First-principles data

According to SCAN, La3Zn2Al intermetallic (P4/mmm) has a DOS near EF (about ±0.2 eV) of 0.998 states/eV per atom.

At the TM level, yttrium aluminum indium nitride (Y3Al2InN6) (C2/m) shows a cell volume per atom of 12.5 Å3/atom.

At the r²SCAN+rVV10 level, La2Ni2Zn intermetallic (Immm) shows a DOS near EF (about ±0.2 eV) of 0.759 states/eV per atom.

According to r²SCAN, CaPdGa6 intermetallic (P4/mmm) (on the lattice of CaPdAl6) has a mean nearest-neighbour distance of 2.653 Å and a mean distance between the Ga site and its first-shell neighbors of 2.775 Å.

At the r²SCAN level, Li2GaBTe4 (I-4) (remark: without LO-TO splitting) shows a maximum zone-center phonon frequency (no LO-TO splitting) of 504 cm^-1.

At the MACE-MPA-0 (machine-learned potential) level, strontium iridium silicide (SrIrSi) (P4/nmm) (remark: doubtful: it relaxed to a cell whose proportions differ from the given one's by over 8%) shows a ΔHf of -0.73 eV atom⁻¹.

At the PET-OMat-S (machine-learned potential) level, Al3P2As (I-4m2) shows a lowest q = 0 optical phonon frequency ν_opt (minus sign if imaginary) of 103.2 cm^-1, a mean phonon thermal conductivity κph at a temperature of 300 K of 44.69 W/m-K, a lattice thermal conductivity perpendicular to the c axis at 300 K of 50.77 W/m-K and a directionally averaged lattice thermal conductivity at 300 K without isotope scattering of 44.69 W/m-K.

At the LDA level, TaRuCo intermetallic (P63/mmc) shows a lowest q = 0 optical phonon frequency ν_opt (minus sign if imaginary) of 93.09 cm^-1.

According to rVV10, Nb3SeTe8 (C2/m) has a DOS near EF (about ±0.4 eV) of 0.725 states/eV per atom, a modulus of rigidity (Hill average) of 16.92 GPa, a Young's modulus (Voigt–Reuss–Hill average) of 44.09 GPa and a Poisson's ratio (Voigt–Reuss–Hill average) of 0.303.

At the MACE-MPA-0+D3(BJ) (machine-learned potential) level, NaCa2PO (P4/mmm) (remark: without LO-TO splitting) shows a maximum zone-center phonon frequency (no LO-TO splitting) of 521 cm^-1.

According to r²SCAN+rVV10, ordered Ge0.5Si0.5C (P-6m2) (at 1.5 GPa) has a cell volume per atom of 14.3 Å3/atom.

According to r²SCAN+SOC, In2B2P3Sb (R3m) has a DOS near EF (about ±0.2 eV) of 0.022 states/eV per atom.